Computed values

SevenNet-l3i5 (machine-learned potential) gives Si5C3Ge2 (space group I-4m2) (-0.8% biaxial strain in the (001) plane) (remark: doubtful: it relaxed to a cell whose proportions differ from the given one's by over 8%) a volume per atom of 14 Å³ per atom.